H solute at the Σ9(114)[1-10] STGB in fcc Rh, one solute atom per 1.23 nm² / RPBE (remark: the same calculation in r2SCAN missed its lab check) / impurity segregation energy at the preferred site with respect to an interstitial position in bulk Rh (negative = exothermic): -0.18 eV